First-principles data

Crystal & Space group & System & Functional & Remark & CBM depth below vacuum [eV] \\
\hline
BiSb3Te6 & - & neutral Te vacancy (site 6 of 6) in a sheet, 20-atom cell & SCAN & doubtful & 4.40 \\
Mo2SeS3 & - & two-dimensional structure & DFT (LDA) & - & 4.38 \\
alpha-arsenic triselenide & - & two-dimensional structure, 1L & PBE0@PBE & - & 3.02 \\
In3Cu5O4 & P2 & (100) surface, 4.5 Å film & DFT-PBE & - & 3.80 \\